DFT results

Formula & Space group & Method & Remark & Result \\
\hline
cubic CaO(100)/orthorhombic Na2PtO2(010) stack, fit 2 & - & r2SCAN+rVV10 & - & W_sep 0.641 J/m2; minimum distance across the interface d_min 2.55 Å; interfacial dipole -0.280 eV \\
Fm-3m KCl(100) on Cmcm SnSe(010) & - & r2SCAN+rVV10 with HSE06 band edges & - & valence band offset E_v(KCl) − E_v(SnSe) -3.02 eV; conduction band offset E_c(KCl) − E_c(SnSe) 3.09 eV \\
Ba2CuO3 & Immm & r2SCAN+U & - & B_0 91 GPa \\
Fm-3m Pt(110) on P63mc CdBr2(0001) [4H polytype] & - & r2SCAN+rVV10 & this method failed a lab check: work of separation & W_sep 0.571 J/m2 \\
hexagonal CdSe(11-20)/rhombohedral SbI3(10-11) stack & - & r2SCAN+rVV10 & - & W_sep 0.204 J/m2; minimum distance across the interface d_min 2.99 Å; interfacial dipole 0.0472 eV \\
YGa3 & Pm-3m & LDA & - & elastic shear modulus 45 GPa; elastic modulus 114 GPa \\
P42/mnm TiO2(100) on P3121 GeO2(10-11) & - & r2SCAN+rVV10 & - & minimum distance across the interface d_min 1.77 Å \\
Fm-3m SrS(100) on Fm-3m PbS(100), fit 2 & - & r2SCAN+rVV10 with HSE06 band edges & - & valence band offset E_v(SrS) − E_v(PbS) -1.21 eV; conduction band offset E_c(SrS) − E_c(PbS) 1.76 eV \\
hexagonal ZnO(10-10)/orthorhombic AlGaN2(110) [wurtzite (10-10)] heterointerface, fit 2 & - & r2SCAN+rVV10 with HSE06 band edges & - & valence band offset E_v(ZnO) − E_v(AlGaN2) -0.474 eV; conduction band offset E_c(ZnO) − E_c(AlGaN2) -2.34 eV \\
InAs/In0.625Al0.0625Ga0.3125As0.75Sb0.25 heterostructure, (001) orientation, at the in-plane lattice constant of In0.75Al0.25As & - & HSE06 + spin-orbit coupling & - & valence band offset E_v(InAs) − E_v(In0.625Al0.0625Ga0.3125As0.75Sb0.25) -0.199 eV; calculated band gap E_g of InAs 0.316 eV \\
V(110) on a BaO(001) (rock salt structure) substrate & - & r2SCAN+rVV10 with HSE06 band edges & - & n-type Schottky barrier -0.299 eV \\
Ge/GaAs0.6875Sb0.3125 heterostructure, (110) orientation, at the in-plane lattice constant of Ge & - & HSE06 + spin-orbit coupling & - & valence band offset E_v(Ge) − E_v(GaAs0.6875Sb0.3125) 0.121 eV; calculated band gap E_g of Ge 0.716 eV; calculated band gap E_g of GaAs0.6875Sb0.3125 0.940 eV \\
hexagonal Re(10-11)/tetragonal Ni3P(110) stack, fit 2 & - & r2SCAN+rVV10 & - & W_sep 4.11 J/m2; minimum distance across the interface d_min 2.38 Å; contact potential V_c 0.277 eV \\
cubic NaBr(100)/NaCl-type KI(110) stack & - & r2SCAN+rVV10 & - & W_sep 0.227 J/m2; minimum distance across the interface d_min 3.15 Å; interfacial dipole 0.228 eV \\
t-ZrO2(001)/cubic LiCl(100) heterointerface & - & r2SCAN+rVV10 with HSE06 band edges & - & valence band offset E_v(ZrO2) − E_v(LiCl) -0.258 eV; conduction band offset E_c(ZrO2) − E_c(LiCl) -2.46 eV \\
Fm-3m KCl(100) on I-42d AgGaTe2(110), fit 2 & - & r2SCAN+rVV10 & - & W_sep 0.183 J/m2; minimum distance across the interface d_min 2.34 Å; interfacial dipole -0.962 eV \\